Calculated properties

Calculations on ZrZn11Al [C2/m, no. 12] with DFT (r2SCAN) yield a mean Bader basin volume (Zr) of 16.8 Å³, a mean Bader basin volume (Zn) of 15.0 Å³ and a mean Bader basin volume (Al) of 10.0 Å³.

With DFT (r2SCAN), we obtain for Y2CoGa3 [Cm, no. 8] a mean Bader basin volume (Y) of 16.1 Å³, a mean Bader basin volume (Co) of 18.7 Å³ and a mean Bader basin volume (Ga) of 22.0 Å³.

Calculations on La4InGe3 [Pmm2] with DFT (r2SCAN) yield a log moment slope with log volume of -0.07 and a hydrostatic bulk modulus of 61.8 GPa.

With DFT (r2SCAN), we obtain for CaMg6ZnO8 [P4/mmm, no. 123] a volume of 10.0 Å³/atom.

With DFT (r2SCAN), we obtain for BaNi3Au2 [P6/mmm, no. 191] a width of hyperbolic range of 0.00 eV and a mean interband ε2 from 800 to 2500 nm of 30.

Calculations on Y3Pd7Ge2 [I4/mmm] with DFT (r2SCAN) yield a calculated band gap of 0.00 eV.

With r²SCAN+rVV10, we obtain for In2TaBr6 [P-1, no. 2] an energy above hull of 67 meV/atom, a cohesive energy of 3.38 eV/atom, a density of 5.29 g/cm³ and a formation energy with spin-orbit coupling of -0.875 eV/atom.

Calculations on MgSi [Pnma, no. 62] with DFT (r2SCAN) yield an elastic constant (C44) of 32.4 GPa, an elastic constant (C55) of 31.9 GPa and an elastic constant (C66) of 28.3 GPa.

With r²SCAN+rVV10, we obtain for C6H10CdN4O8S2 [P21/c] an energy above hull of 211 meV/atom, a cohesive energy of 4.44 eV/atom and a density of 2.32 g/cm³.

Calculations on Sr2RhPt3Ge4 [P-4m2, no. 115] with DFT (r2SCAN) yield a site moments (Rh) of 0.20 μB.

Calculations on MgCuAl [Amm2] with DFT (r2SCAN) yield an interband ε2 (3 eV) of 11 and an interband ε2 (5 eV) of 3.9.

Calculations on Li2Cu4S3 [C2/m, no. 12] with DFT (r2SCAN) yield a hole mass (along b) of 0.20 m_e, a hole mass (at 2° from [10−1]) of 1.7 m_e and a hole mass (at 24° from [101]) of 2.0 m_e.